We ran optB88-vdW//r2SCAN+rVV10 on bis(cyclopentadienyl)ruthenium adsorbed on a full inhibitor layer of acetic acid (bound by AcOH → C2H3O2* + ½ H2; 5.6 per nm²), less one molecule per cell, on clean TiN(100) (simulation cell cross-section 1.78 nm²) (remark: not checked against measurements) and found that its molecular adsorption energy (negative if bound) is -1.22 eV.

We ran optB88-vdW//r2SCAN+rVV10 on H2 adsorbed on amorphous Si3N4 with 4.3 NH2 and 4.3 NH per nm², carrying the product of N-H* + Ru(EtCp)2 → N-Ru(EtCp)* + EtCpH (simulation cell cross-section 1.16 nm²) (remark: not checked against measurements; one patch of a glass that a learned potential made; the precursor's own reaction is doubtful; the slab has a lower form) and found that its molecular adsorption energy (negative if bound) is -0.12 eV.